Relaxed structures from a DFT study of the reaction O-H* + WF6 → O-WF5* + HF (first ligand exchange) on α-quartz SiO2(0001) with 9.7 geminal silanols per nm²

They can include metastable forms, forms that only their symmetry keeps from distorting, and reference structures, such as a clean host or a free molecule. Many lattices were held, and may come from another functional. Learned potentials proposed many of the starting structures, and made any amorphous part.

A slab (6 F, 28 H, 84 O, 35 Si and 1 W atoms), relaxed in r2SCAN+rVV10 with the first 56 atoms held:
154
Lattice="12.8783 0 0 -6.4392 11.153 0 0 0 27.5" pbc="T T F"
O 4.898 0.035 6
H 0.004 0.703 6.009
O 0.299 1.628 6
H 8.283 2.296 6.009
O 8.578 3.222 6
H 3.683 3.89 6.009
O 3.978 4.815 6
H -0.916 5.483 6.009
O -0.621 6.408 6
H 7.363 7.076 6.009
O 7.658 8.001 6
H 2.764 8.669 6.009
O 3.058 9.595 6
H -1.836 10.263 6.009
H 6.634 0.006 6.192
H 2.035 1.599 6.192
H 10.314 3.192 6.192
H 5.714 4.786 6.192
H 1.115 6.379 6.192
H -3.484 7.972 6.192
H 4.794 9.565 6.192
O 7.541 0.274 6.441
O 2.942 1.867 6.441
O -1.658 3.46 6.441
O 6.621 5.054 6.441
O 2.022 6.647 6.441
O -2.578 8.24 6.441
O 5.701 9.833 6.441
Si 4.106 0.968 7.098
Si -0.493 2.562 7.098
Si 7.786 4.155 7.098
Si 3.186 5.748 7.098
Si -1.413 7.342 7.098
Si 6.866 8.935 7.098
Si 2.267 10.528 7.098
O 9.677 0.514 7.697
O 5.077 2.107 7.697
O 0.478 3.7 7.697
O 8.757 5.293 7.697
O 4.157 6.887 7.697
O -0.442 8.48 7.697
O -5.042 10.073 7.697
O -0.869 1.538 8.291
O 7.41 3.131 8.291
O 2.81 4.724 8.291
O -1.789 6.317 8.291
O 6.49 7.911 8.291
O 1.891 9.504 8.291
O -2.709 11.097 8.291
Si 10.744 0.739 8.89
Si 6.144 2.333 8.89
Si 1.545 3.926 8.89
Si -3.054 5.519 8.89
Si 5.224 7.113 8.89
Si 0.625 8.706 8.89
Si -3.974 10.299 8.89
O 6.614 0.909 9.475
O 2.026 2.502 9.465
O 10.279 4.09 9.472
O 5.702 5.695 9.491
O 1.114 7.288 9.482
O -3.511 8.877 9.491
O 4.797 10.482 9.495
O 10.048 1.575 10.093
O 5.481 3.166 10.105
O 0.862 4.755 10.091
O 9.144 6.345 10.1
O 4.549 7.95 10.094
O -0.053 9.542 10.098
O -4.654 11.134 10.097
Si 1.746 1.483 10.686
Si 10.009 3.071 10.697
Si 5.426 4.662 10.704
Si 0.823 6.251 10.689
Si -3.785 7.84 10.701
Si 4.515 9.442 10.701
Si -0.083 11.039 10.7
O -0.648 6.47 11.315
O 4.914 0.107 11.395
O 0.295 1.713 11.356
O 8.574 3.304 11.41
O 3.958 4.853 11.351
O 7.634 8.028 11.37
O 3.056 9.65 11.357
O 7.517 0.141 11.799
O 2.891 1.728 11.8
O -1.723 3.326 11.801
O 6.553 4.904 11.845
O 1.949 6.466 11.831
O -2.654 8.071 11.831
O 5.645 9.656 11.842
Si 4.165 1.036 12.491
Si -0.409 2.671 12.457
Si 7.851 4.232 12.524
Si 3.238 5.753 12.485
Si -1.343 7.375 12.458
Si 6.94 8.953 12.499
Si 2.36 10.587 12.478
O 9.895 0.497 12.997
O 5.223 2.143 13.024
O 0.622 3.8 12.95
O 4.323 6.839 12.988
O -0.279 8.472 12.966
O -4.857 10.017 13.028
O 8.875 5.331 13.103
O -1.752 6.499 13.747
O 3.707 0.203 13.788
O -0.843 1.842 13.773
O 7.374 3.378 13.822
O 2.821 4.909 13.789
O 6.461 8.091 13.793
O 1.883 9.725 13.753
Si 6.268 2.283 14.235
Si 0.645 8.816 14.249
Si 10.812 0.917 14.271
Si 1.54 4.046 14.278
Si -2.995 5.655 14.339
Si 5.092 7.399 14.277
Si -3.941 10.417 14.312
O 7.143 1.014 14.719
O 2.174 2.728 14.924
H 6.71 0.177 15.022
O -2.311 4.381 15.05
O 1.402 7.583 14.963
O -3.114 9.21 15
O 5.141 10.865 15.026
O 4.155 8.462 15.064
H 8.906 1.551 15.203
H 1.747 1.883 15.154
H 10.171 3.49 15.179
H 1.023 6.707 15.196
H 3.23 8.184 15.224
H -3.481 8.33 15.242
H 4.684 10.01 15.194
O 1.544 0.103 15.333
O 9.848 1.802 15.256
O 0.665 4.985 15.298
H -1.221 9.575 15.262
O -0.255 9.733 15.266
H -5.854 11.064 15.303
H -0.284 4.776 15.35
O 5.525 6.25 15.373
O -3.735 6.658 15.389
O 5.379 2.725 15.561
H 4.496 3.677 15.988
H 8.513 6.372 16.068
H 5.925 2.762 16.365
F 4.036 4.411 16.545
F 3.621 6.616 17.073
F 6.337 4.387 17.211
W 5.391 6.038 17.224
F 7.245 6.485 17.334
F 5.47 7.783 17.836
F 4.935 5.473 18.921

A slab (6 F, 28 H, 84 O, 35 Si and 1 W atoms), relaxed in r2SCAN+rVV10 with the first 56 atoms held:
154
Lattice="12.8783 0 0 -6.4392 11.153 0 0 0 27.5" pbc="T T F"
O 4.898 0.035 6
H 0.004 0.703 6.009
O 0.299 1.628 6
H 8.283 2.296 6.009
O 8.578 3.222 6
H 3.683 3.89 6.009
O 3.978 4.815 6
H -0.916 5.483 6.009
O -0.621 6.408 6
H 7.363 7.076 6.009
O 7.658 8.001 6
H 2.764 8.669 6.009
O 3.058 9.595 6
H -1.836 10.263 6.009
H 6.634 0.006 6.192
H 2.035 1.599 6.192
H 10.314 3.192 6.192
H 5.714 4.786 6.192
H 1.115 6.379 6.192
H -3.484 7.972 6.192
H 4.794 9.565 6.192
O 7.541 0.274 6.441
O 2.942 1.867 6.441
O -1.658 3.46 6.441
O 6.621 5.054 6.441
O 2.022 6.647 6.441
O -2.578 8.24 6.441
O 5.701 9.833 6.441
Si 4.106 0.968 7.098
Si -0.493 2.562 7.098
Si 7.786 4.155 7.098
Si 3.186 5.748 7.098
Si -1.413 7.342 7.098
Si 6.866 8.935 7.098
Si 2.267 10.528 7.098
O 9.677 0.514 7.697
O 5.077 2.107 7.697
O 0.478 3.7 7.697
O 8.757 5.293 7.697
O 4.157 6.887 7.697
O -0.442 8.48 7.697
O -5.042 10.073 7.697
O -0.869 1.538 8.291
O 7.41 3.131 8.291
O 2.81 4.724 8.291
O -1.789 6.317 8.291
O 6.49 7.911 8.291
O 1.891 9.504 8.291
O -2.709 11.097 8.291
Si 10.744 0.739 8.89
Si 6.144 2.333 8.89
Si 1.545 3.926 8.89
Si -3.054 5.519 8.89
Si 5.224 7.113 8.89
Si 0.625 8.706 8.89
Si -3.974 10.299 8.89
O 6.613 0.907 9.478
O 2.01 2.496 9.467
O 10.27 4.095 9.491
O 5.703 5.696 9.489
O 1.128 7.284 9.46
O -3.503 8.879 9.489
O 4.781 10.48 9.501
O 10.059 1.582 10.098
O 5.483 3.171 10.102
O 0.875 4.757 10.098
O 9.145 6.352 10.098
O 4.545 7.951 10.095
O -0.044 9.529 10.103
O -4.667 11.126 10.092
Si 1.728 1.471 10.681
Si 10.021 3.073 10.718
Si 5.445 4.666 10.707
Si 0.847 6.262 10.678
Si -3.78 7.846 10.702
Si 4.509 9.442 10.712
Si -0.09 11.028 10.693
O 4.877 0.053 11.34
O -0.618 6.496 11.309
O 0.283 1.684 11.366
O 3.987 4.859 11.379
O 7.645 8.046 11.375
O 3.054 9.652 11.384
O 8.599 3.287 11.464
O 7.487 0.13 11.814
O 2.878 1.709 11.79
O -1.69 3.335 11.805
O 6.59 4.915 11.825
O 1.98 6.49 11.809
O -2.644 8.075 11.828
O 5.648 9.664 11.841
Si 4.166 1.002 12.435
Si -1.321 7.398 12.449
Si -0.405 2.64 12.477
Si 3.272 5.801 12.483
Si 6.939 8.962 12.507
Si 2.344 10.596 12.491
Si 7.86 4.24 12.551
O 5.258 2.099 12.902
O 9.86 0.528 13.004
O 0.684 3.716 12.982
O 4.35 6.882 12.99
O -0.276 8.512 12.961
O -4.865 10.044 13.031
O 8.899 5.323 13.131
O -1.708 6.504 13.73
O 3.729 0.214 13.772
O -0.865 1.828 13.792
O 7.316 3.417 13.846
O 2.82 4.982 13.796
O 6.478 8.103 13.798
O 1.865 9.773 13.796
Si 6.141 2.385 14.216
Si 10.776 0.915 14.291
Si 1.585 4.07 14.283
Si -2.952 5.674 14.345
Si 5.146 7.354 14.315
Si 0.616 8.861 14.269
Si -3.939 10.446 14.302
O 6.909 1.169 14.931
O 2.378 2.803 14.94
O -2.247 4.398 15.041
O 1.369 7.613 14.971
O -3.153 9.243 15.03
O 5.093 10.851 15.031
H 4.029 2.964 15.106
O 4.183 8.383 15.145
H 6.504 0.296 15.151
H 1.966 1.934 15.16
H 10.212 3.526 15.207
H 0.973 6.756 15.222
H 3.238 8.14 15.198
H -3.506 8.344 15.242
H 4.661 9.985 15.211
H 0.637 0.02 15.334
O 1.59 0.23 15.288
H 8.892 1.606 15.299
O 9.839 1.828 15.277
O 5.019 3.07 15.251
H -0.291 4.706 15.334
O 0.664 4.91 15.329
O 5.571 6.154 15.327
H -1.271 9.563 15.28
O -0.311 9.757 15.274
O -3.67 6.686 15.391
H 8.559 6.367 16.049
H 5.289 3.719 16.157
F 6.605 7.933 16.73
F 5.648 4.309 17.101
F 3.858 5.895 17.113
F 7.487 5.807 17.161
W 5.657 6.387 17.243
F 4.81 7.777 18.128
F 5.884 5.786 18.975

A slab (6 F, 28 H, 84 O, 35 Si and 1 W atoms), relaxed in r2SCAN+rVV10 with the first 56 atoms held:
154
Lattice="12.8783 0 0 -6.4392 11.153 0 0 0 27.5" pbc="T T F"
O 4.898 0.035 6
H 0.004 0.703 6.009
O 0.299 1.628 6
H 8.283 2.296 6.009
O 8.578 3.222 6
H 3.683 3.89 6.009
O 3.978 4.815 6
H -0.916 5.483 6.009
O -0.621 6.408 6
H 7.363 7.076 6.009
O 7.658 8.001 6
H 2.764 8.669 6.009
O 3.058 9.595 6
H -1.836 10.263 6.009
H 6.634 0.006 6.192
H 2.035 1.599 6.192
H 10.314 3.192 6.192
H 5.714 4.786 6.192
H 1.115 6.379 6.192
H -3.484 7.972 6.192
H 4.794 9.565 6.192
O 7.541 0.274 6.441
O 2.942 1.867 6.441
O -1.658 3.46 6.441
O 6.621 5.054 6.441
O 2.022 6.647 6.441
O -2.578 8.24 6.441
O 5.701 9.833 6.441
Si 4.106 0.968 7.098
Si -0.493 2.562 7.098
Si 7.786 4.155 7.098
Si 3.186 5.748 7.098
Si -1.413 7.342 7.098
Si 6.866 8.935 7.098
Si 2.267 10.528 7.098
O 9.677 0.514 7.697
O 5.077 2.107 7.697
O 0.478 3.7 7.697
O 8.757 5.293 7.697
O 4.157 6.887 7.697
O -0.442 8.48 7.697
O -5.042 10.073 7.697
O -0.869 1.538 8.291
O 7.41 3.131 8.291
O 2.81 4.724 8.291
O -1.789 6.317 8.291
O 6.49 7.911 8.291
O 1.891 9.504 8.291
O -2.709 11.097 8.291
Si 10.744 0.739 8.89
Si 6.144 2.333 8.89
Si 1.545 3.926 8.89
Si -3.054 5.519 8.89
Si 5.224 7.113 8.89
Si 0.625 8.706 8.89
Si -3.974 10.299 8.89
O 6.608 0.904 9.472
O 2.016 2.502 9.474
O 10.306 4.094 9.457
O 5.695 5.697 9.497
O 1.119 7.281 9.458
O -3.523 8.871 9.488
O 4.783 10.487 9.525
O 10.056 1.583 10.089
O 5.483 3.169 10.103
O 0.86 4.757 10.092
O 9.15 6.343 10.105
O 4.538 7.954 10.09
O -0.042 9.533 10.103
O -4.655 11.131 10.097
Si 1.747 1.476 10.693
Si 10.035 3.082 10.685
Si 5.432 4.661 10.711
Si 0.829 6.26 10.674
Si -3.782 7.84 10.706
Si 4.507 9.436 10.725
Si -0.088 11.033 10.695
O -0.628 6.501 11.319
O 4.89 0.061 11.362
O 0.3 1.69 11.379
O 8.597 3.329 11.376
O 3.968 4.839 11.376
O 7.645 8.016 11.395
O 3.055 9.647 11.407
O 7.504 0.149 11.797
O 2.901 1.718 11.797
O -1.692 3.337 11.788
O 6.568 4.914 11.839
O 1.965 6.486 11.801
O -2.64 8.095 11.821
O 5.639 9.619 11.87
Si 4.184 1.012 12.465
Si -0.402 2.658 12.47
Si 7.886 4.251 12.498
Si 3.244 5.781 12.473
Si -1.318 7.426 12.45
Si 6.93 8.914 12.535
Si 2.347 10.617 12.495
O 5.283 2.087 12.948
O 9.87 0.547 12.999
O 0.667 3.754 12.968
O 4.333 6.859 12.971
O -0.266 8.536 12.955
O 8.921 5.354 13.057
O -4.89 10 13.071
O -1.721 6.557 13.747
O 3.705 0.203 13.775
O -0.87 1.865 13.794
O 7.429 3.385 13.785
O 2.797 4.994 13.806
O 6.467 8.027 13.821
O 1.845 9.834 13.815
Si 6.144 2.522 14.248
Si 10.773 0.949 14.289
Si 1.547 4.089 14.292
Si -2.963 5.689 14.302
Si 5.082 7.357 14.304
Si 0.597 8.913 14.277
Si -3.959 10.449 14.322
O 2.296 2.835 14.986
O -2.26 4.414 14.999
O 1.349 7.67 14.993
O 5.095 10.895 15.042
O 6.794 1.316 15.098
O 5.182 3.541 15.099
O 4.17 8.457 15.07
O -3.171 9.251 15.067
H 6.404 0.423 15.214
H 1.893 1.965 15.194
H 4.247 3.278 15.205
H 10.201 3.54 15.167
H 5.27 5.142 15.168
H 0.95 6.802 15.205
H 3.239 8.206 15.229
H 4.665 10.019 15.182
H 0.601 0.028 15.314
O 1.558 0.224 15.3
H 8.881 1.654 15.305
O 9.831 1.859 15.273
H -0.328 4.77 15.313
O 0.624 4.984 15.299
H -3.534 8.357 15.26
H -1.303 9.589 15.279
O -0.348 9.807 15.261
O 5.356 6.126 15.376
O -3.734 6.664 15.356
H 8.437 6.301 15.915
F 6.509 7.835 16.756
F 7.255 5.544 16.932
F 3.983 7.006 17.368
F 4.821 4.776 17.477
W 5.708 6.394 17.64
F 5.604 7.688 18.957
F 6.359 5.537 19.14

A slab (6 F, 28 H, 84 O, 35 Si and 1 W atoms), relaxed in r2SCAN+rVV10 with the first 56 atoms held:
154
Lattice="12.8783 0 0 -6.4392 11.153 0 0 0 27.5" pbc="T T F"
O 4.898 0.035 6
H 0.004 0.703 6.009
O 0.299 1.628 6
H 8.283 2.296 6.009
O 8.578 3.222 6
H 3.683 3.89 6.009
O 3.978 4.815 6
H -0.916 5.483 6.009
O -0.621 6.408 6
H 7.363 7.076 6.009
O 7.658 8.001 6
H 2.764 8.669 6.009
O 3.058 9.595 6
H -1.836 10.263 6.009
H 6.634 0.006 6.192
H 2.035 1.599 6.192
H 10.314 3.192 6.192
H 5.714 4.786 6.192
H 1.115 6.379 6.192
H -3.484 7.972 6.192
H 4.794 9.565 6.192
O 7.541 0.274 6.441
O 2.942 1.867 6.441
O -1.658 3.46 6.441
O 6.621 5.054 6.441
O 2.022 6.647 6.441
O -2.578 8.24 6.441
O 5.701 9.833 6.441
Si 4.106 0.968 7.098
Si -0.493 2.562 7.098
Si 7.786 4.155 7.098
Si 3.186 5.748 7.098
Si -1.413 7.342 7.098
Si 6.866 8.935 7.098
Si 2.267 10.528 7.098
O 9.677 0.514 7.697
O 5.077 2.107 7.697
O 0.478 3.7 7.697
O 8.757 5.293 7.697
O 4.157 6.887 7.697
O -0.442 8.48 7.697
O -5.042 10.073 7.697
O -0.869 1.538 8.291
O 7.41 3.131 8.291
O 2.81 4.724 8.291
O -1.789 6.317 8.291
O 6.49 7.911 8.291
O 1.891 9.504 8.291
O -2.709 11.097 8.291
Si 10.744 0.739 8.89
Si 6.144 2.333 8.89
Si 1.545 3.926 8.89
Si -3.054 5.519 8.89
Si 5.224 7.113 8.89
Si 0.625 8.706 8.89
Si -3.974 10.299 8.89
O 6.617 0.908 9.477
O 2.01 2.496 9.466
O 10.269 4.094 9.49
O 5.706 5.697 9.488
O 1.122 7.282 9.458
O -3.504 8.88 9.49
O 4.783 10.481 9.503
O 10.065 1.584 10.101
O 5.481 3.17 10.101
O 0.871 4.755 10.098
O 9.144 6.351 10.098
O 4.545 7.953 10.093
O -0.039 9.529 10.105
O -4.669 11.125 10.091
Si 1.726 1.471 10.679
Si 10.029 3.076 10.721
Si 5.444 4.666 10.705
Si 0.839 6.26 10.676
Si -3.782 7.845 10.702
Si 4.511 9.442 10.714
Si -0.083 11.029 10.693
O 4.883 0.052 11.338
O -0.626 6.49 11.309
O 0.283 1.685 11.367
O 3.983 4.86 11.366
O 7.644 8.045 11.377
O 3.056 9.653 11.387
O 8.609 3.287 11.475
O 7.495 0.135 11.813
O 2.877 1.704 11.788
O -1.676 3.35 11.8
O 6.588 4.908 11.825
O 1.971 6.489 11.807
O -2.647 8.075 11.829
O 5.649 9.66 11.845
Si 4.165 0.997 12.43
Si -0.394 2.652 12.477
Si 3.273 5.809 12.469
Si -1.328 7.391 12.451
Si 6.944 8.962 12.511
Si 2.347 10.595 12.498
Si 7.857 4.234 12.557
O 5.252 2.101 12.897
O 4.352 6.901 12.948
O 9.868 0.519 13.018
O 0.71 3.712 12.982
O -0.283 8.504 12.964
O -4.861 10.043 13.036
O 8.884 5.32 13.149
O -1.719 6.5 13.732
O 3.737 0.208 13.768
O -0.865 1.851 13.793
O 7.304 3.405 13.847
O 2.84 4.995 13.792
O 6.485 8.103 13.807
O 1.854 9.767 13.792
Si 6.16 2.337 14.199
Si 10.786 0.928 14.297
Si 1.614 4.072 14.283
Si 5.118 7.391 14.283
Si 0.613 8.85 14.27
Si -3.934 10.449 14.305
Si -2.962 5.677 14.358
O 6.952 1.117 14.875
O 2.417 2.807 14.935
O 1.367 7.604 14.971
O -3.152 9.248 15.041
O 5.122 10.883 15.048
H 6.54 0.253 15.123
O -2.256 4.405 15.058
O 4.168 8.46 15.055
H 2 1.94 15.158
H 4.036 2.931 15.166
H 10.205 3.532 15.224
H 0.976 6.748 15.23
H 3.243 8.194 15.213
H -3.498 8.344 15.245
H 4.692 10.011 15.216
H 0.646 0.046 15.332
O 1.601 0.245 15.285
H 8.895 1.605 15.294
O 9.839 1.836 15.278
O 5.041 2.936 15.303
H -0.27 4.695 15.333
O 0.683 4.901 15.33
O 5.482 6.174 15.301
H -1.271 9.558 15.287
O -0.309 9.745 15.281
O -3.68 6.698 15.395
H 8.554 6.397 16.071
H 5.419 3.497 16.157
F 6.134 4.135 16.975
F 4.005 4.97 17.001
F 6.179 7.846 17.134
F 7.466 5.957 17.189
W 5.536 6.077 17.201
F 4.087 7.154 17.661
F 5.713 5.717 18.999

A slab (6 F, 28 H, 84 O, 35 Si and 1 W atoms), relaxed in r2SCAN+rVV10 with the first 56 atoms held:
154
Lattice="12.8783 0 0 -6.4392 11.153 0 0 0 27.5" pbc="T T F"
O 4.898 0.035 6
H 0.004 0.703 6.009
O 0.299 1.628 6
H 8.283 2.296 6.009
O 8.578 3.222 6
H 3.683 3.89 6.009
O 3.978 4.815 6
H -0.916 5.483 6.009
O -0.621 6.408 6
H 7.363 7.076 6.009
O 7.658 8.001 6
H 2.764 8.669 6.009
O 3.058 9.595 6
H -1.836 10.263 6.009
H 6.634 0.006 6.192
H 2.035 1.599 6.192
H 10.314 3.192 6.192
H 5.714 4.786 6.192
H 1.115 6.379 6.192
H -3.484 7.972 6.192
H 4.794 9.565 6.192
O 7.541 0.274 6.441
O 2.942 1.867 6.441
O -1.658 3.46 6.441
O 6.621 5.054 6.441
O 2.022 6.647 6.441
O -2.578 8.24 6.441
O 5.701 9.833 6.441
Si 4.106 0.968 7.098
Si -0.493 2.562 7.098
Si 7.786 4.155 7.098
Si 3.186 5.748 7.098
Si -1.413 7.342 7.098
Si 6.866 8.935 7.098
Si 2.267 10.528 7.098
O 9.677 0.514 7.697
O 5.077 2.107 7.697
O 0.478 3.7 7.697
O 8.757 5.293 7.697
O 4.157 6.887 7.697
O -0.442 8.48 7.697
O -5.042 10.073 7.697
O -0.869 1.538 8.291
O 7.41 3.131 8.291
O 2.81 4.724 8.291
O -1.789 6.317 8.291
O 6.49 7.911 8.291
O 1.891 9.504 8.291
O -2.709 11.097 8.291
Si 10.744 0.739 8.89
Si 6.144 2.333 8.89
Si 1.545 3.926 8.89
Si -3.054 5.519 8.89
Si 5.224 7.113 8.89
Si 0.625 8.706 8.89
Si -3.974 10.299 8.89
O 6.613 0.907 9.478
O 2.01 2.497 9.467
O 10.269 4.094 9.489
O 5.703 5.696 9.489
O 1.127 7.284 9.459
O -3.501 8.879 9.488
O 4.781 10.479 9.499
O 10.059 1.581 10.098
O 5.484 3.171 10.102
O 0.873 4.757 10.097
O 9.145 6.352 10.098
O 4.544 7.951 10.094
O -0.044 9.529 10.103
O -4.667 11.126 10.092
Si 1.728 1.471 10.681
Si 10.021 3.073 10.718
Si 5.446 4.667 10.708
Si 0.846 6.262 10.677
Si -3.779 7.846 10.701
Si 4.508 9.442 10.711
Si -0.09 11.028 10.693
O 4.876 0.053 11.339
O -0.619 6.496 11.308
O 0.283 1.684 11.365
O 3.989 4.858 11.38
O 7.645 8.048 11.371
O 3.052 9.652 11.383
O 8.599 3.287 11.464
O 7.486 0.13 11.815
O 2.878 1.708 11.791
O -1.689 3.337 11.803
O 6.592 4.917 11.824
O 1.98 6.489 11.807
O -2.644 8.075 11.829
O 5.647 9.665 11.838
Si 4.166 1 12.436
Si -1.321 7.397 12.449
Si -0.404 2.642 12.476
Si 3.272 5.802 12.482
Si 6.939 8.964 12.503
Si 2.344 10.596 12.492
Si 7.861 4.24 12.551
O 5.259 2.097 12.904
O 9.86 0.528 13.004
O 0.684 3.718 12.979
O 4.348 6.885 12.987
O -0.274 8.51 12.961
O -4.865 10.047 13.026
O 8.9 5.322 13.132
O -1.707 6.503 13.73
O 3.729 0.212 13.772
O -0.866 1.831 13.791
O 7.316 3.416 13.845
O 2.82 4.984 13.796
O 6.479 8.103 13.793
O 1.865 9.773 13.796
Si 6.141 2.387 14.217
Si 10.777 0.916 14.29
Si 1.585 4.07 14.281
Si -2.949 5.672 14.346
Si 5.147 7.355 14.311
Si 0.616 8.862 14.27
Si -3.941 10.444 14.3
O 6.905 1.172 14.938
O 2.379 2.799 14.932
O -2.242 4.395 15.04
O 1.368 7.615 14.976
O -3.155 9.237 15.024
O 5.097 10.852 15.027
H 4.027 2.963 15.099
O 4.188 8.385 15.146
H 6.499 0.299 15.154
H 1.966 1.933 15.156
O 5.016 3.077 15.247
H 10.215 3.524 15.211
H 0.972 6.759 15.23
H 3.244 8.14 15.208
H -3.51 8.341 15.239
H 4.665 9.986 15.21
H 0.636 0.016 15.335
O 1.589 0.227 15.287
H 8.896 1.603 15.309
O 9.842 1.827 15.279
H -0.289 4.7 15.337
O 0.665 4.906 15.331
O 5.571 6.153 15.321
H -1.272 9.563 15.279
O -0.312 9.759 15.272
O -3.667 6.681 15.395
H 8.557 6.359 16.047
H 5.272 3.729 16.15
F 6.634 7.928 16.704
F 5.603 4.326 17.106
F 3.851 5.958 17.111
F 7.48 5.787 17.152
W 5.662 6.403 17.237
F 4.856 7.813 18.127
F 5.882 5.802 18.969

A slab (6 F, 28 H, 84 O, 35 Si and 1 W atoms), relaxed in r2SCAN+rVV10 with the first 56 atoms held:
154
Lattice="12.8783 0 0 -6.4392 11.153 0 0 0 27.5" pbc="T T F"
O 4.898 0.035 6
H 0.004 0.703 6.009
O 0.299 1.628 6
H 8.283 2.296 6.009
O 8.578 3.222 6
H 3.683 3.89 6.009
O 3.978 4.815 6
H -0.916 5.483 6.009
O -0.621 6.408 6
H 7.363 7.076 6.009
O 7.658 8.001 6
H 2.764 8.669 6.009
O 3.058 9.595 6
H -1.836 10.263 6.009
H 6.634 0.006 6.192
H 2.035 1.599 6.192
H 10.314 3.192 6.192
H 5.714 4.786 6.192
H 1.115 6.379 6.192
H -3.484 7.972 6.192
H 4.794 9.565 6.192
O 7.541 0.274 6.441
O 2.942 1.867 6.441
O -1.658 3.46 6.441
O 6.621 5.054 6.441
O 2.022 6.647 6.441
O -2.578 8.24 6.441
O 5.701 9.833 6.441
Si 4.106 0.968 7.098
Si -0.493 2.562 7.098
Si 7.786 4.155 7.098
Si 3.186 5.748 7.098
Si -1.413 7.342 7.098
Si 6.866 8.935 7.098
Si 2.267 10.528 7.098
O 9.677 0.514 7.697
O 5.077 2.107 7.697
O 0.478 3.7 7.697
O 8.757 5.293 7.697
O 4.157 6.887 7.697
O -0.442 8.48 7.697
O -5.042 10.073 7.697
O -0.869 1.538 8.291
O 7.41 3.131 8.291
O 2.81 4.724 8.291
O -1.789 6.317 8.291
O 6.49 7.911 8.291
O 1.891 9.504 8.291
O -2.709 11.097 8.291
Si 10.744 0.739 8.89
Si 6.144 2.333 8.89
Si 1.545 3.926 8.89
Si -3.054 5.519 8.89
Si 5.224 7.113 8.89
Si 0.625 8.706 8.89
Si -3.974 10.299 8.89
O 6.607 0.905 9.472
O 2.015 2.502 9.474
O 10.306 4.094 9.457
O 5.696 5.696 9.495
O 1.119 7.281 9.458
O -3.522 8.872 9.488
O 4.783 10.487 9.525
O 10.056 1.584 10.089
O 5.483 3.169 10.103
O 0.86 4.757 10.091
O 9.15 6.344 10.105
O 4.538 7.953 10.09
O -0.042 9.533 10.103
O -4.655 11.131 10.097
Si 1.747 1.476 10.693
Si 10.035 3.082 10.685
Si 5.432 4.662 10.709
Si 0.828 6.26 10.674
Si -3.782 7.841 10.706
Si 4.507 9.436 10.726
Si -0.088 11.033 10.696
O -0.629 6.502 11.317
O 4.891 0.062 11.364
O 0.3 1.689 11.38
O 8.597 3.329 11.377
O 3.968 4.841 11.374
O 7.644 8.017 11.394
O 3.055 9.646 11.407
O 7.504 0.148 11.797
O 2.901 1.717 11.796
O -1.691 3.337 11.788
O 6.568 4.915 11.838
O 1.963 6.485 11.802
O -2.642 8.095 11.822
O 5.638 9.618 11.871
Si -1.319 7.425 12.45
Si 4.184 1.013 12.466
Si -0.403 2.658 12.471
Si 7.885 4.252 12.497
Si 3.244 5.781 12.472
Si 6.93 8.913 12.535
Si 2.347 10.616 12.495
O 5.28 2.09 12.949
O 9.872 0.545 12.998
O 0.667 3.753 12.969
O 4.331 6.861 12.969
O -0.266 8.535 12.954
O 8.921 5.356 13.056
O -4.89 9.999 13.072
O -1.719 6.555 13.746
O 3.705 0.205 13.776
O -0.87 1.865 13.795
O 7.427 3.389 13.785
O 2.799 4.991 13.805
O 6.468 8.024 13.82
O 1.846 9.833 13.815
Si 6.145 2.522 14.247
Si 10.772 0.949 14.29
Si 1.549 4.088 14.292
Si -2.963 5.689 14.301
Si 5.082 7.356 14.303
Si 0.598 8.912 14.276
Si -3.959 10.45 14.322
O 2.296 2.834 14.988
O -2.262 4.413 14.999
O 1.349 7.669 14.993
O 5.095 10.896 15.044
O 6.801 1.311 15.088
O 5.185 3.535 15.107
O 4.171 8.458 15.069
O -3.171 9.252 15.068
H 6.409 0.42 15.21
H 1.892 1.964 15.194
H 4.25 3.272 15.213
H 10.198 3.54 15.167
H 5.265 5.142 15.167
H 0.952 6.799 15.201
H 3.24 8.208 15.229
H 4.666 10.02 15.184
H 0.6 0.027 15.315
O 1.557 0.224 15.301
H 8.877 1.653 15.299
O 9.828 1.857 15.272
H -0.324 4.771 15.313
O 0.628 4.985 15.298
H -3.534 8.358 15.261
H -1.302 9.589 15.279
O -0.347 9.806 15.261
O 5.351 6.125 15.375
O -3.732 6.665 15.356
H 8.438 6.301 15.912
F 6.531 7.822 16.75
F 7.253 5.523 16.92
F 4.008 7.035 17.384
F 4.8 4.789 17.472
W 5.721 6.387 17.639
F 5.659 7.675 18.963
F 6.361 5.504 19.128
